Simulation summary

- Mg2AlO2(BO3) (P2/m, #10): DD-r2SCANH minimum direct energy gap less the fundamental gap with the dielectric-dependent hybrid DD-r²SCANH 0.00 eV
- SrIF (Pnma, #62): DD-r2SCANH with spin-orbit coupling minimum direct energy gap less the fundamental gap with the dielectric-dependent hybrid DD-r²SCANH 0.00 eV
- Na2BaMg(PO4)2 (P-3m1, #164): DD-r2SCANH with spin-orbit coupling minimum direct energy gap less the fundamental gap with the dielectric-dependent hybrid DD-r²SCANH 0.04 eV
- tungstenite (WS2) (P6_3/mmc, #194): DD-r2SCANH with spin-orbit coupling minimum direct energy gap less the fundamental gap with the dielectric-dependent hybrid DD-r²SCANH 0.22 eV
- alpha-LiAlO2: DD-r2SCANH minimum direct energy gap less the fundamental gap with the dielectric-dependent hybrid DD-r²SCANH 0.10 eV
- cubic perovskite RbMgCl3: DD-r2SCANH with spin-orbit coupling minimum direct energy gap less the fundamental gap with the dielectric-dependent hybrid DD-r²SCANH 0.38 eV
- GaRhCl6 (Fdd2): DD-r2SCANH with spin-orbit coupling minimum direct energy gap less the fundamental gap with the dielectric-dependent hybrid DD-r²SCANH 0.01 eV
- RbBr2F (P4/nmm, #129): DD-r2SCANH with spin-orbit coupling minimum direct energy gap less the fundamental gap with the dielectric-dependent hybrid DD-r²SCANH 0.00 eV